Computed values

When PtNiPd2Si2 in #11 (2/2 SL) is calculated with r2SCAN, the density ρ is 10.49 g cm⁻³, the ⟨dNN⟩ is 2.316 Å, the cell length a is 6.172 Å, the unit-cell edge length b is 3.658 Å, the unit cell dimension c is 7.334 Å and the lattice angle β of the conventional cell is 90.28 °.
We ran r2SCAN on HfTiAg2 in P4mm (1 + 1 superlattice) and found that its density ρ is 9.975 g cm⁻³, its ⟨dNN⟩ is 2.908 Å, its cell length a is 3.010 Å, its unit cell dimension c is 8.123 Å, its mean nearest-neighbour (NN) distance of titanium for a coordination number of 12 is 2.943 Å and its mean nearest-neighbour (NN) distance of hafnium for a coordination number of 12 is 2.989 Å.